DFT results

Compound	Symmetry	System	experimental value	Functional	Remark	Result
GaAlO3 (0 1 0) surface	Cc	11.2 Å thin film	-	DFT-PBE	doubtful: it includes the strain energy of another functional's geometry	surface formation energy 1.09 J m⁻²
molybdenum tetraboride	Immm	-	-	PET-OMat-S (machine-learned potential)	-	E_f -0.13 eV per atom
Ti2AlN	P63/mmc	In substituting for Al, 1 in 8	-	DFT-PBEsol	-	density of states within about 0.4 eV of the Fermi energy 0.450 states/eV per atom
ordered Si0.5Ge0.5	Pm	aluminum-on-silicon substitution (AlSi) (site 3 of 6), 1/12 substitution	-	PET-MAD-S 1.6 (machine-learned potential)	-	ΔE_sub 0.48 eV
2H-tungsten telluride	P6_3/mmc	-	WTe2 (1T', 6-layer polytype): band gap = 0.06 eV (quantum spin Hall monolayer on bilayer graphene/6H-SiC, scanning tunneling spectroscopy)	HSE06@PBE	-	computed VBM–CBM gap 1.23 eV
thallium bismuth ditelluride	R-3m	zinc-on-thallium substitution (ZnTl), 1/7 substitution	-	DFT (r2SCAN)	doubtful	total spin magnetic moment of the cell 0.250 μB; maximum local spin moment 0.067 μB
ordered W0.5Mo0.5Se2	Pmmn	-	-	r2SCAN+D3(BJ)	-	cell parameter a 3.301 Å; unit cell dimension b 13.04 Å; cell length c 5.719 Å
LaLuAl2O6	Imm2	-	-	DFT-PBE	-	hole effective mass (harmonic mean over directions) 0.994 m₀
AlGaMgO4 (11-20) surface	R3m	7.9 Å thin film	-	DFT-PBEsol	-	average nearest-neighbor distance 1.894 Å; distance between the top and bottom atomic planes of the slab 6.977 Å; shortest interatomic distance d_min 1.819 Å
YBiO2Cl2	-	sheet	-	RPBE	-	EA 2.93 eV
CoCu4	-	slab cut parallel to the (100) plane, film thickness ~7 Å, {211}-oriented with respect to the parent cubic axes	-	DFT (r2SCAN)	-	density of states within about 0.2 eV of the Fermi energy 0.460 states/eV per atom; spin polarisation near the Fermi level -28.83 %; maximum local spin moment 1.945 μB
CdHgTe2	P3m1	(11-20) surface, 4.6 Å film	-	DFT (LDA)	-	EA 3.80 eV
FeSb2	I4/mcm	neutral Sb-on-Fe antisite, 24-atom cell, Fe-rich	-	DFT-PBEsol	-	defect formation enthalpy ΔHf 2.05 eV
Sr2HfO4 (0 1 0) surface	Pbam	10.3 Å thin film	-	DFT-PBE	-	EA 1.54 eV
zinc orthosilicate-II	-	antimony-on-zinc substitution (SbZn), 1/8 substitution	-	DFT-PBEsol	doubtful: it includes the strain energy of another functional's geometry	ΔE_sub 3.53 eV
HfTaC2	R-3m	neutral Ta vacancy, 32-atom cell	-	DFT-PBEsol	-	density of states within about 0.4 eV of the Fermi energy 0.230 states/eV per atom